Calculated properties

crystal	symmetry	system	method	calculated max. energy gap near EF [eV]	calculated E_gap (HOMO-LUMO) [eV]
ordered PtS0.75SeTe0.25	Cm	neutral Pt on the S site (site 3 of 3), 24-atom supercell	r2SCAN+rVV10	0.218	0.218